RPBE on rescaled r2SCAN geometries predicts that a free-standing (112) nanofilm (thickness 1.09 nm) of tantalum monophosphide (I41md) (10 atomic layers, unlike faces with the top one Ta-terminated, 300 K, current along [1-10]) (remark: not checked against measurements; functionals differ widely on its moments) has a ballistic conductance per unit width at E − E_F = -0.2 eV of 3.05 G₀/nm, a ballistic conductance per unit width at E − E_F = -0.1 eV of 3.40 G₀/nm, a ballistic conductance per unit width at E − E_F = +0.1 eV of 3.07 G₀/nm and a ballistic conductance per unit width at E − E_F = +0.2 eV of 2.44 G₀/nm.

PBEsol on rescaled r2SCAN geometries predicts that a free-standing (001) nanofilm (thickness 0.78 nm) of tungsten silicide (I4/mmm) (6 atomic layers, both faces Si-terminated and cut 1.29 Å above the next W layer, 300 K, current along [010]) (remark: not checked against measurements) has a ballistic Landauer conductance per width of 7.10 G₀/nm, a Sharvin conductance per unit cross section G_Sh/A of 0.706 ×10¹⁵ S/m², a ballistic conductance per unit area relative to bulk of 5.20 and a σ/σ_bulk in the constant relaxation time approximation with τ = τ_bulk of 3.01.

RPBE on rescaled r2SCAN geometries predicts that a free-standing (010) nanofilm (thickness 1.85 nm) of titanium disilicide (Fddd) (with a the shortest axis and c the longest, 27 atomic layers, both faces Si-terminated and cut 0.72 Å above the next Ti layer, 300 K, current along [10-1]) (remark: not checked against measurements) has a ballistic Landauer conductance per width of 10.4 G₀/nm, a Sharvin conductance per unit cross section G_Sh/A of 0.432 ×10¹⁵ S/m², a ballistic conductance per unit area relative to bulk of 0.751 and a σ/σ_bulk in the constant relaxation time approximation with τ = τ_bulk of 0.516.

r2SCAN predicts that a free-standing 3.06 nm thick (111) film of NiAl (Pm-3m) (37 atomic layers, both faces Al-terminated, 300 K, current along [1-21]) (remark: not checked against measurements) has a ballistic Landauer conductance per width of 28.0 G₀/nm, a Sharvin conductance per unit cross section G_Sh/A of 0.711 ×10¹⁵ S/m², a ballistic conductance per unit area relative to bulk of 0.679 and a σ/σ_bulk in the constant relaxation time approximation with τ = τ_bulk of 0.595.